Simulation summary

Crystal & Space group & System & Functional & Result \\
\hline
Au & - & (111)-oriented slab, with a thickness of about 13 Å & DFT-PBEsol & electron work function 5.06 eV \\
MoSiC2 & P63mc & neutral C interstitial, 32-atom cell & DFT-PBEsol & density of electronic states g(E) within roughly 0.4 eV on either side of the Fermi level 0.464 states/eV per atom \\